Task: estimate the rev-vdW-DF2 result for solid Al(C2H6Te)Cl3 (C2H6Te has SMILES C[Te]C) (molecular crystal, space group Pbcm, 4 formula units per primitive cell) (remark: this method missed its lab check on differences between like compounds; melting and decomposition are ignored; this method overstates metal-organics' vapor pressures, on average over tenfold; this functional's sublimation energies depend on the pseudopotentials).
Answer: log₁₀(P_sat/Pa) at 25 °C -1.3, log₁₀(P_sat/Pa) at 50 °C 0.1, log₁₀(P_sat/Pa) at 100 °C 2.2, log₁₀(P_sat/Pa) at 150 °C 3.8 and sublimation point at 1 Torr 370 K

Q: What does PBE0-D4//rev-vdW-DF2 give for Re2(CO)10 in the solid state (molecular solid crystallizing in C2/c, primitive cell containing 2 formula units) (remark: the same calculation in rev-vdW-DF2 missed its lab check on differences between like compounds; melting and decomposition are ignored; this method overstates metal-organics' vapor pressures, on average over tenfold)?
A: The log₁₀(P_sat/Pa) at -25 °C is -3.6, the log₁₀(P_sat/Pa) at 25 °C is -0.2, the log₁₀(P_sat/Pa) at 75 °C is 2.3 and the sublimation point at 1 Torr is 345 K.

Q: What does PBE0-D4//rev-vdW-DF2 give for solid Ga(thf)Cl3 (molecular solid crystallizing in P21/m, primitive cell containing 2 formula units) (remark: the same calculation in rev-vdW-DF2 missed its lab check on differences between like compounds; melting and decomposition are ignored; this method overstates metal-organics' vapor pressures, on average over tenfold)?
A: The log₁₀(P_sat/Pa) at 25 °C is -0.5, the log₁₀(P_sat/Pa) at 50 °C is 0.7, the log₁₀(P_sat/Pa) at 100 °C is 2.6, the log₁₀(P_sat/Pa) at 150 °C is 4.0 and the sublimation point at 1 Torr is 360 K.

Q: What does r2SCAN-D4//rev-vdW-DF2 give for solid V(C5H5)2 (molecular crystal, space group P21/c, 2 formula units per primitive cell) (remark: the same calculation in rev-vdW-DF2 missed its lab check on differences between like compounds; melting and decomposition are ignored; this method overstates metal-organics' vapor pressures, on average over tenfold; a very soft mode may overstate the entropy and pressure)?
A: The log₁₀(P_sat/Pa) at 0 °C is 0.9, the log₁₀(P_sat/Pa) at 25 °C is 2.1, the log₁₀(P_sat/Pa) at 50 °C is 3.0, the log₁₀(P_sat/Pa) at 100 °C is 4.5 and the sublimation point at 1 Torr is 299 K.

Q: What does PBE0-D4//rev-vdW-DF2 give for solid Sn(C5H8NS2)(Me)2Cl (C5H8NS2 has SMILES S=C([S-])N1CCCC1) (molecular crystal, space group P-1, 2 formula units per primitive cell) (remark: the same calculation in rev-vdW-DF2 missed its lab check on differences between like compounds; melting and decomposition are ignored; this method overstates metal-organics' vapor pressures, on average over tenfold)?
A: The log₁₀(P_sat/Pa) at 25 °C is -2.5, the log₁₀(P_sat/Pa) at 100 °C is 1.4, the log₁₀(P_sat/Pa) at 150 °C is 3.3, the log₁₀(P_sat/Pa) at 200 °C is 4.7 and the sublimation point at 1 Torr is 390 K.

Q: What does r2SCAN+rVV10//rev-vdW-DF2 give for solid Ni(C12H28NP2SeTe)2 (C12H28NP2SeTe has SMILES CC(C)P(=[Se])(N=P([Te-])(C(C)C)C(C)C)C(C)C) (molecular solid, space group: P-1, formula units per primitive cell: 1) (remark: the same calculation in rev-vdW-DF2 missed its lab check on differences between like compounds; melting and decomposition are ignored; a very soft mode may overstate the entropy and pressure)?
A: The log₁₀(P_sat/Pa) at 25 °C is -17.9, the log₁₀(P_sat/Pa) at 300 °C is 0.5, the log₁₀(P_sat/Pa) at 350 °C is 2.0, the log₁₀(P_sat/Pa) at 400 °C is 3.4 and the sublimation point at 1 Torr is 627 K.

Task: estimate the rev-vdW-DF2 result for solid Dy(iPr-guan)3 (molecular crystal, space group P-1, 2 formula units per primitive cell) (remark: this method missed its lab check on differences between like compounds; melting and decomposition are ignored; this method overstates metal-organics' vapor pressures, on average over tenfold; this functional's sublimation energies depend on the pseudopotentials).
Answer: log₁₀(P_sat/Pa) at 25 °C -7.3, log₁₀(P_sat/Pa) at 150 °C 0.3, log₁₀(P_sat/Pa) at 200 °C 2.2, log₁₀(P_sat/Pa) at 250 °C 3.7 and sublimation point at 1 Torr 471 K

Q: What does rev-vdW-DF2 give for solid Sn(tBu)2(C5H4NSe)2 (C5H4NSe has SMILES [Se-]c1ccccn1) (molecular crystal, space group C2, 1 formula unit per primitive cell) (remark: this method missed its lab check on differences between like compounds; melting and decomposition are ignored; this method overstates metal-organics' vapor pressures, on average over tenfold; this functional's sublimation energies depend on the pseudopotentials)?
A: The log₁₀(P_sat/Pa) at 25 °C is -8.2, the log₁₀(P_sat/Pa) at 175 °C is 0.1, the log₁₀(P_sat/Pa) at 225 °C is 1.8, the log₁₀(P_sat/Pa) at 275 °C is 3.1 and the sublimation point at 1 Torr is 510 K.